Computed values

[r2SCAN] NiPt4Al (Cmmm): imaginary part of the interband dielectric function at 3 eV = 12, imaginary part of the interband dielectric function at 5 eV = 5.8
[r2SCAN] Ba2YCu3O7 (Pmmm): imaginary part of the interband dielectric function at 3 eV = 2.8, imaginary part of the interband dielectric function at 5 eV = 1.9
[r2SCAN] Fe5Rh4Pd (P4/mmm, tetragonal): imaginary part of the interband dielectric function at 3 eV = 22, imaginary part of the interband dielectric function at 5 eV = 6.3
[r2SCAN] La3ZrN4 (Cmmm): imaginary part of the interband dielectric function at 0.5 eV = 2.9, imaginary part of the interband dielectric function at 0.75 eV = 3.0, imaginary part of the interband dielectric function at 1 eV = 0.90, imaginary part of the interband dielectric function at 1.25 eV = 0.55, imaginary part of the interband dielectric function at 1.5 eV = 1.5, imaginary part of the interband dielectric function at 2 eV = 2.6
[r2SCAN+rVV10] Dy6FeSb2 (P-62m, hexagonal): imaginary part of the interband dielectric function at 0.5 eV = 46, imaginary part of the interband dielectric function at 0.75 eV = 36, imaginary part of the interband dielectric function at 1 eV = 31, imaginary part of the interband dielectric function at 1.25 eV = 26, imaginary part of the interband dielectric function at 1.5 eV = 19, imaginary part of the interband dielectric function at 2 eV = 12
[r2SCAN] TaNb4W4 (I4/mmm, tetragonal): imaginary part of the interband dielectric function at 0.5 eV = 87, imaginary part of the interband dielectric function at 0.75 eV = 45, imaginary part of the interband dielectric function at 1 eV = 38, imaginary part of the interband dielectric function at 1.25 eV = 27, imaginary part of the interband dielectric function at 1.5 eV = 23, imaginary part of the interband dielectric function at 2 eV = 23
[r2SCAN+rVV10] SrAgSb (P-62m, hexagonal): imaginary part of the interband dielectric function at 3 eV = 17, imaginary part of the interband dielectric function at 5 eV = 5.5
[r2SCAN] La3Rh2In3 (C2/m, monoclinic): imaginary part of the interband dielectric function at 3 eV = 13, imaginary part of the interband dielectric function at 5 eV = 8.1
[r2SCAN] MgAg6In (Amm2): imaginary part of the interband dielectric function at 0.5 eV = 94, imaginary part of the interband dielectric function at 0.75 eV = 52, imaginary part of the interband dielectric function at 1 eV = 34, imaginary part of the interband dielectric function at 1.25 eV = 17, imaginary part of the interband dielectric function at 1.5 eV = 10, imaginary part of the interband dielectric function at 2 eV = 5.7
[r2SCAN] ScIr3Al2 (P4/mmm, tetragonal): imaginary part of the interband dielectric function at 0.5 eV = 63, imaginary part of the interband dielectric function at 0.75 eV = 40, imaginary part of the interband dielectric function at 1 eV = 26, imaginary part of the interband dielectric function at 1.25 eV = 20, imaginary part of the interband dielectric function at 1.5 eV = 18, imaginary part of the interband dielectric function at 2 eV = 16
[r2SCAN] La2Al (Pnma, orthorhombic): imaginary part of the interband dielectric function at 0.5 eV = 59, imaginary part of the interband dielectric function at 0.75 eV = 47, imaginary part of the interband dielectric function at 1 eV = 50, imaginary part of the interband dielectric function at 1.25 eV = 38, imaginary part of the interband dielectric function at 1.5 eV = 34, imaginary part of the interband dielectric function at 2 eV = 26
[r2SCAN] Hf4In3 (P6/mmm, hexagonal): imaginary part of the interband dielectric function at 0.5 eV = 28, imaginary part of the interband dielectric function at 0.75 eV = 41, imaginary part of the interband dielectric function at 1 eV = 52, imaginary part of the interband dielectric function at 1.25 eV = 35, imaginary part of the interband dielectric function at 1.5 eV = 25, imaginary part of the interband dielectric function at 2 eV = 20
[r2SCAN+rVV10] Sb8Se3 (R-3m, rhombohedral): imaginary part of the interband dielectric function at 3 eV = 22, imaginary part of the interband dielectric function at 5 eV = 4.8
[r2SCAN] NiRuSn4 (I4/mcm, tetragonal): imaginary part of the interband dielectric function at 3 eV = 17, imaginary part of the interband dielectric function at 5 eV = 13
[r2SCAN] RuPtCuSi (F-43m): imaginary part of the interband dielectric function at 3 eV = 11, imaginary part of the interband dielectric function at 5 eV = 7.9
[r2SCAN] Ti3NiRhIrGa3 (P-6, hexagonal): imaginary part of the interband dielectric function at 3 eV = 19, imaginary part of the interband dielectric function at 5 eV = 10
[r2SCAN] La2AgSi3 (Fmmm, orthorhombic): imaginary part of the interband dielectric function at 3 eV = 15, imaginary part of the interband dielectric function at 5 eV = 8.7
[r2SCAN] PdPtSi2 (P21/m, monoclinic): imaginary part of the interband dielectric function at 3 eV = 15, imaginary part of the interband dielectric function at 5 eV = 10
[r2SCAN] Ta3As (I-4, tetragonal): imaginary part of the interband dielectric function at 0.5 eV = 84, imaginary part of the interband dielectric function at 0.75 eV = 62, imaginary part of the interband dielectric function at 1 eV = 46, imaginary part of the interband dielectric function at 1.25 eV = 36, imaginary part of the interband dielectric function at 1.5 eV = 31, imaginary part of the interband dielectric function at 2 eV = 24
[r2SCAN] YNiGaAl3 (Cmcm, orthorhombic): imaginary part of the interband dielectric function at 3 eV = 19, imaginary part of the interband dielectric function at 5 eV = 8.2
[r2SCAN] PdPt9In2 (P4/mmm): imaginary part of the interband dielectric function at 0.5 eV = 136, imaginary part of the interband dielectric function at 0.75 eV = 75, imaginary part of the interband dielectric function at 1 eV = 50, imaginary part of the interband dielectric function at 1.25 eV = 42, imaginary part of the interband dielectric function at 1.5 eV = 32, imaginary part of the interband dielectric function at 2 eV = 24
[r2SCAN] MgNiSn2 (Cmmm, orthorhombic): imaginary part of the interband dielectric function at 3 eV = 20, imaginary part of the interband dielectric function at 5 eV = 5.9
[r2SCAN] Rh4Zn3Ge (P4/mmm, tetragonal): imaginary part of the interband dielectric function at 3 eV = 12, imaginary part of the interband dielectric function at 5 eV = 4.6
[r2SCAN] Ti6VRh5 (Cmmm, orthorhombic): imaginary part of the interband dielectric function at 3 eV = 16, imaginary part of the interband dielectric function at 5 eV = 12